First-principles data

compound, case, method, remark, "Co 2p3/2 BE (vs. EF, one-point calibration to experiment) [eV]"
bare Co(0001), "surface Co atom (bonded to 9 Co, and to Zn of the adsorbate; level with the adsorbate-free surface's top heavy atom; one of 3 alike) beside the adsorbed product of the step ZnEt2 → ZnEt* + Et*, coverage 1.19 per nm²", PBEsol ΔSCF on r2SCAN+rVV10 geometries, "its lab check passed, but had no case like this; its calibration, in a metal, may not carry over; the product may have lower forms; about the mean of a spin-split line", 778.22